DFT results

Compound; System; Theory; Remark; ¹⁷O C_Q [MHz]
In-Ga-Zn oxide (amorphous, 10:1:1 metal atomic ratio); "O atom (bonded to 3 In; 3.70 Å from the defect) at interstitial H (charge -1; as H on metal; nearest metals In at 1.9 Å, In at 2.1 Å, Ga at 2.3 Å, Ga at 2.6 Å and In at 2.8 Å)"; HSE06 on r2SCAN geometries; "such values missed their lab check; a learned potential made the glass; usually not the lowest form at this charge"; -3.71